Calculated properties

Task: estimate the AM05 result for anhydrite (CaSO4) (No. 63) (-2.4% (001) biaxial strain, out-of-plane dimension fixed).
Answer: mean electron mass 0.54 m_e

Q: What does PBE give for rhombohedral In3AlO6 (No. 146) ([1-100]–[0001] shear strain: +5.4%)?
A: The mean electron mass is 0.19 m_e.

Q: What does PBE give for orthorhombic Ge2ZrSiO6 (No. 38)?
A: The mean electron mass is 0.49 m_e.

Q: What does PBE give for cubic Sr6N2BiAs (No. 225)?
A: The mean electron mass is 0.12 m_e.